Computed values

Calculations on the band of the O-H stretch of OH bonded to Hf and Si (one mode per cell) at the reacting site before the step Hf-O-H* + AlMe3 → Hf-O-AlMe2* + CH4 (earlier: HfCl4 binds at O-H and loses Cl as HCl, then H2O replaces the grafted group's Cl with OH, releasing HCl (three times)) on alpha-cristobalite SiO$_2$ (101) surface carrying 4.9 × 10¹⁴ single silanols/cm² (simulation cell of 1.6 nm²) with rev-vdW-DF2 (remark: not checked against measurements) yield an infrared band strength per cell for out-of-plane polarisation of 14 km/mol.

Calculations on the reaction O-H* + Mn(EtCp)2 → O-Mn(EtCp)* + EtCpH (first ligand exchange) on hydroxylated monoclinic HfO2(-111), with 2.3 terminal OH and 2.3 bridging OH per nm² (1.31 nm² cell) with rev-vdW-DF2//r2SCAN+rVV10 (remark: not checked against measurements; the gas's spin state is unsure) yield an overall reaction energy, from separated reactants to separated products of -0.90 eV, an overall reaction energy at the best site found, separated reactants to separated products of -1.02 eV and a reaction energy from separated reactants to adsorbed products, before desorption of -1.26 eV.

Calculations on gaseous Ru(CH2CHCH2)2(C2H5)I with ωB97X-D3(BJ) yield a μ of 5.57 D.

Calculations on interfacial diffusion of S at the Cu(111)/α-Al$_2$O$_3$(0001) coincidence interface with Al termination (lattices matched 13:4 by surface cells, in-plane rotation 13.9°, Al$_2$O$_3$ lattice strained to fit by -4.2% and -4.2%) with DFT (PBEsol) (remark: the same calculation in r2SCAN missed its lab check; an idealized interface; metastable, as the host can rebuild around the defect; the cell's two interfaces act on each other across the thin layer) yield a minimum activation energy over directions, referenced to bulk diffusion of -0.32 eV and an activation energy in the easiest direction minus the bulk value, plus the segregation energy of -1.34 eV.

With HSE06 on r2SCAN geometries, we obtain for an O atom (bonded to 4 In; 3.80 Å from the defect) at interstitial H (charge -1; as a hydroxyl; nearest metals Ga at 2.3 Å, In at 2.4 Å, In at 2.5 Å, In at 2.7 Å and In at 2.8 Å) in indium gallium oxide (amorphous, 2 In per 1 Ga) (remark: such values missed their lab check; a learned potential made the glass; it may ionize in a larger cell; metals trap two of the electrons, and in HSE06 such forms are almost never as stable as charge +1) a ¹⁷O NMR quadrupolar coupling parameter C_Q of -1.48 MHz.

Calculations on InGaZnO$_4$ (space group R3m) doped with 1.4×10²¹ cm⁻³ Sb on 11.1% of the Zn sites (crystal with separate Ga and Zn layers, neutral dopants in a periodic supercell, undoped r2SCAN lattice parameters, C$_s$ site symmetry, without SOC) with r2SCAN meta-GGA (remark: the same calculation in HSE06 missed its lab check; another form is close in energy, and other methods may prefer it) yield a theoretical bandgap shift of the undoped host with the same number of added electrons and a uniform compensating background of -0.002 eV, an increase in the optical gap ΔE$_g$,opt (undoped host, equal electron density in jellium) of 1.355 eV, an optical effective mass m*$_{opt}$ of the dopant-free host with as many extra electrons and a uniform neutralizing background of 0.465 m_0 and a bare free-carrier plasmon energy of the impurity-free host with the same number of added electrons in jellium of 2.01 eV.

Calculations on a surface Pt atom (bonded to 9 Pt, and to O of the adsorbate; level with the adsorbate-free surface's top heavy atom; one of 6 alike) beside reacted O3 (split into O2 (on Pt) and O (on Pt)) on adsorbate-free Pt (111) facet (0.94 nm⁻² coverage) with PBEsol ΔSCF on r2SCAN+rVV10 geometries (remark: other products may be lower) yield a Pt 4f7/2 BE (vs. E$_F$, one-point calibration to experiment) of 71.13 eV and a platinum 4f7/2 core-electron binding energy shift (ΔCEBE) from the same level in the substrate of 0.07 eV.

With optB86b-vdW on r2SCAN geometries, we obtain for Ta diffusion via vacancies in cubic PtAl$_2$ in Fm$\bar{3}$m (on the Al sublattice, in a pair with one Al vacancy) (remark: the same calculation in r2SCAN missed its lab check) a Q at fixed vacancy concentration of 1.21 eV.

Calculations on an adsorbed cobalt cluster of 6 atoms on clean GaN(10$\bar{1}$0) (lowest-energy structure found, unreacted with the surface) with HSE06+D3(BJ)//r2SCAN+rVV10 (remark: the same calculation in r2SCAN+rVV10 missed its lab check) yield a binding energy per atom relative to free atoms (positive = bound) of 2.81 eV and a dissociation energy into adsorbed 4-atom and 2-atom clusters of 1.22 eV.

With HISS, we obtain for oxygen vacancy with incorporated hydrogen near the interface between amorphous ZrO$_2$ and the amorphous Al$_2$O$_3$ beneath it (5.2 Å from interface 1 on the amorphous Al$_2$O$_3$ side) (remark: one site in one model; not checked against measurements) a detachment energy of hydrogen as a free atom, with the charge state staying at 0 of 2.17 eV.

With r2SCAN meta-GGA, we obtain for an O atom (bonded to 2 In and 1 Ga; 3.86 Å from the defect) at an O vacancy (charge +2; the missing O was bonded to 3 In and 1 Ga; nearest metals In at 2.1 Å, In at 2.2 Å, In at 2.6 Å, Ga at 2.6 Å and In at 3.6 Å) in amorphous In-Ga oxide (In:Ga = 3:1) (remark: not checked against measurements; a learned potential made the glass; without the cell's charged background, about 0.2 eV higher per unit of positive charge; with the core hole its sign may differ) an initial-state contribution to the O 1s binding energy shift from the average over O atoms in the defect-free film of 0.28 eV and an initial-state ΔBE(O 1s) vs. the same atom without the defect of 0.01 eV.

Calculations on Y on Al's site next to a vacancy of Al in wurtzite AlN in P63mc (charge 0, spin 3/2, about Cs symmetry, nucleus: Y with 5 N at 2.15 to 2.61 Å, part of the defect, 4.28 Å from the atom with the most spin) with PBEsol on HSE06 geometries (remark: the isotropic part lacks core polarization) yield an A$_{iso}$(⁸⁹Y) of 2.23 MHz and a ⁸⁹Y dipolar hyperfine coupling constant T (A∥ = A$_{iso}$ + 2T) of -0.54 MHz.

Calculations on a Ti atom (in I2Ti; bonded to 2 I, and to 2 O of the surface) of the adsorbed product of the step O-H* + O-TiI3* → (O)2TiI2* + HI (earlier: TiI4 binds at O-H and loses I as HI) on (001)-oriented anatase TiO$_2$ after surface hydroxylation (4.7 × 10¹⁴ terminal OH groups/cm²) (0.78 nm⁻² coverage) with r2SCAN ΔSCF on r2SCAN+rVV10 geometries (remark: its lab check passed, but had no case like this; the real surface's full reconstruction is left out; its calibration, in a metal, may not carry over; the product may have lower forms; less sure for a transition metal in a compound) yield a Ti 2p3/2 core-level binding energy (CLBE, from the surface's pre-adsorption vacuum level, aligned to one measured peak) of 462.53 eV.

Calculations on substitutional Ru on the W site with an adjacent H adatom in freestanding single-layer 2H-WSe$_2$ with r2SCAN+rVV10+SOC (remark: the same atoms are lower as another defect; such values missed their lab check) yield a charge-state transition level (+/0) referenced to the VBM of 0.37 eV, a charge-state transition level (+/0) under the CBM of 1.05 eV, a defect level ε(+1/0) with respect to the vacuum level of -4.72 eV, a charge-state transition level (0/-) referenced to the VBM of 1.15 eV, a charge-state transition level (0/-) under the CBM of 0.26 eV and a defect level ε(0/-1) with respect to the vacuum level of -3.94 eV.

Calculations on H_i in a-In-Ga-Sn-O (In:Ga:Sn = 4:1:1) (sample #4, 155 atoms) with HSE06 hybrid DFT (remark: a learned potential made the glass; the activation energy is too high, to judge by measurements on In-Ga-Zn oxides) yield an effective long-range hopping barrier with the deepest site as energy zero, charge +1 of 1.61 eV.

With r2SCAN+rVV10, we obtain for a 1T-SnS$_2$-monolayer-supported Pd5 cluster (lowest in energy among the heaped or upright isomers) a d$_{min}$(Pd-Pd) in the cluster of 2.75 angstrom, a nearest-neighbor distance to a surface S atom of 2.19 angstrom, a Bader net charge on the supported cluster (positive = electron-deficient) of 0.61 e, a cluster-projected net spin moment, Hirshfeld scheme of 0.0 μ_B and a cluster adhesion energy referenced to the unrelaxed gas-phase cluster in its supported shape (positive means bound) of 9.34 eV.

Calculations on Mo(CH$_2$CHCH$_2$)$_4$(ads) on H-precovered Mo(110) with an H areal density of 11.4 × 10^14 cm⁻² (A = 1.75 nm²) with rev-vdW-DF2 yield a shortest interfacial C–Mo bond, adsorbate C to surface Mo of 2.19 angstrom, a shortest interfacial H–Mo bond, adsorbate H to surface Mo of 2.02 angstrom, a longest molybdenum-carbon bond length in the adsorbate of 2.28 angstrom, a longest C–C bond in the adsorbed species of 1.51 angstrom and a longest carbon-hydrogen bond length in the adsorbate of 1.17 angstrom.

With ωB97M-V//ωB97X-D3(BJ), we obtain for the product complex of the vapor-phase ligand redistribution ReF$_6$ + AlH$_3$ → ReHF$_5$ + AlH$_2$F (2S+1 = 2) (remark: not checked against measurements; strong spin-orbit coupling is left out) a relative enthalpy at 298 K (vs. separated reactants) of -222.1 kJ mol⁻¹.

With r2SCAN+rVV10, we obtain for the etch step *GaBr + Br2(g) → *GaBr-Br + Br (on 1 As), where Br is shared with Ga (Br2 splitting its Br-Br bond; once the site has reacted with 1 Br2) on clean (110) facet of GaAs (in-plane cell area of 1.35 nm²) (remark: not checked against measurements; a barrierless path may exist; a higher saddle may lie on the way; a lower path may exist; the molecule first splits at other atoms; the saddle covers only a later part of the step; the saddle covers only part of the step) an activation energy of the reverse reaction of 0.24 eV.

Calculations on the HCOOH* → CHOH* + O* step on the (0001) facet of Ru precovered with 1.3 COD per nm² (1.59 nm² cell, cod: 1,5-cyclooctadiene) with RPBE//rev-vdW-DF2 (remark: not checked against measurements; an adsorbed state may be short-lived) yield a reaction energy with each species adsorbed separately of -0.06 eV.

Calculations on HCN* decomposition into CN* and H* on iridium (111) precovered with 6.8 CN nm⁻² (A = 1.03 nm²) with harmonic transition-state theory on optB88-vdW//rev-vdW-DF2 (remark: the same calculation in rev-vdW-DF2 missed its lab check on clean surfaces' barriers; the barrier may be too high, as the path starts above the reactants' lowest state; the layer rearranges into a higher form than its reference, and a lower one may exist; the search may have missed a lower arrangement of the layer) yield a 200 °C forward rate constant, log10(k/s⁻¹) of -5.5, a 300 °C forward rate constant, log10(k/s⁻¹) of -2.2, a 400 °C forward rate constant, log10(k/s⁻¹) of 0.1 and a log10 of the unblocked reaction probability per gas-surface encounter at 300 °C (no blocking by the layer) of -5.8.

Calculations on the etch step COF2(g) → COF (on 1 Al and 1 O) + F (on 1 Al), with the surface's Al-Al, Al-O and Al-O parted (COF2 breaking its C-F bond) on bare α-Al2O3(0001) (1.37 nm² cell) with r2SCAN+rVV10 (remark: not checked against measurements; a higher saddle may lie on the way; a lower path may exist) yield a ΔE‡ relative to the adsorbed reactants of 0.43 eV, a saddle-point energy relative to the separated-reactant asymptote of -0.53 eV and an activation energy of the reverse reaction of 2.30 eV.

With rev-vdW-DF2//r2SCAN+rVV10, we obtain for the removal of one surface atom as Ge(g) on Ge(111), with one H on each top Ge atom, after adsorbing 2.4 O per nm² (1.25 nm² cell) (remark: not checked against measurements; an upper bound) a ΔE$_{rem}$ (minimum over sites found, any ligands supplied by the surface) of 5.07 eV.

Calculations on a C atom (in C9H21O3Ti; bonded to 3 H and C; C-C 1.52 Å; one of 2 alike) of the adsorbed product of the step Ti(OiPr)4 → Ti(OiPr)3* + OiPr* on pristine (10$\bar{1}$0)-oriented slab of wurtzite-phase ZnO (0.75 nm⁻² coverage) with r2SCAN ΔSCF on r2SCAN+rVV10 geometries (remark: its lab check passed, but had no case like this; the product may have lower forms) yield a C 1s core-level binding energy (CLBE, from the surface's pre-adsorption vacuum level, aligned to one measured peak) of 290.78 eV.

With r2SCAN+rVV10, we obtain for the reaction Pd(OCH3)2* → Pd vacancy + Pd(OCH3)2(g) at a top Pd atom (originally bonded to 4 Cl) on α-PdCl$_2$ (110) (cell area 1.55 nm²) (remark: not checked against measurements) a desorption energy of the volatile etch product of 5.21 eV.

Calculations on an Ag-for-Zn substitution in cubic ordered Mg$_{0.25}$Zn$_{0.75}$Se in P$\bar{4}$3m (ordered phase of the alloy, optimal growth conditions for incorporation, chemical potentials of -0.18 eV (Ag) and -1.66 eV (Zn) relative to their elemental references) with r2SCAN with HSE06 band edges (remark: not checked against measurements) yield a formation energy in the -1 charge state with the Fermi level at the valence band maximum of 1.64 eV and an E$_{form}$ (E$_F$ at midgap) of 0.32 eV.

With ωB97X-D3(BJ), we obtain for gaseous Ir(iPr-amd)(C2H4) (name: (N,N'-diisopropylacetamidinato)(ethylene)iridium) a Hirshfeld charge on Ir of 0.12 e, a ligand Hirshfeld charge, N,N'-diisopropylacetamidinate of 0.03 e and a Hirshfeld charge on the C2H4 ligand of -0.15 e.

With ωB97M-V without VV10//ωB97X-D3(BJ), we obtain for gaseous CrO2(NEtMe)2 (name: bis(ethylmethylamido)dioxochromium) a dipole moment μ of 4.26 D.

Calculations on a bilayer of GaSe-type Ga2SeTe (Se-Ga-Ga-Te from the bottom) on ZrSe2 in AbC AbbA stacking (stacking listed bottom to top, anions in uppercase, layers strained to a common in-plane lattice constant) with optB86b-vdW (remark: not checked against measurements; rough, as the gap is nearly or fully closed; sensitive to the choice of valence shells) yield a spacing of the atomic planes bounding the van der Waals gap of 3.028 angstrom.

With r2SCAN+rVV10, we obtain for a gain peak (mostly the rock of CH3 bonded to N) in the infrared difference spectrum (after less before, reacting groups only, field normal to the surface, 20 cm-1 line width) of the step N-H* + Hf(NEtMe)4 → N-Hf(NEtMe)3* + HNEtMe on Si(100)-(2×1) surface made up of H–Si–Si–NH$_2$ dimers with all NH$_2$ groups on one side of the row (simulation cell of 1.2 nm²) (remark: not checked against measurements; the product may have lower forms) a ΔI$_{IR}$ gained per cell (equal-height single line) of 8.9 km/mol.

With r2SCAN+rVV10, we obtain for Hf_N defect in a freestanding h-BN monolayer (remark: the same atoms are lower as another defect; such values missed their lab check) a charge-state transition level (+/0) referenced to the VBM of 0.89 eV, a defect level ε(+1/0) with respect to the vacuum level of -5.15 eV, a charge-state transition level (0/-) referenced to the VBM of 3.46 eV and a defect level ε(0/-1) with respect to the vacuum level of -2.58 eV.

With a mean-field microkinetic model on optB88-vdW//rev-vdW-DF2 (worse than guessing on published processes), we obtain for Rh thermal ALD process [RhCl(PF₃)₂]2/N₂H₄ on Rh(100) (doses: 10 Pa for 2 s then 100 Pa for 10 s, with 5 s purges) (remark: this model missed its lab check; self-limited growth) a net Rh atom uptake per ALD cycle at 100 °C of 0.20 atoms/nm² and a net Rh atom uptake per ALD cycle at 200 °C of 0.65 atoms/nm².